Computed values

Nb6CN2 (P-3m1), (0001) biaxial strain, ε = -1% | AM05 (remark: doubtful: the average over energy may be far from the value at the Fermi level itself, and can even change the other way) | electronic DOS in a window of about ±0.2 eV centered on the Fermi energy: 0.432 states/eV per atom
Ba2TiVS6 (P-3m1), (0001) biaxial strain, ε = -2% | PBE | maximum spin magnetic moment on a single atom: 0.313 Bohr magnetons | energy difference ΔE with respect to the unstrained lattice: 6.511 meV/atom | mean in-plane stress σ∥ (positive = tensile): -2.318 GPa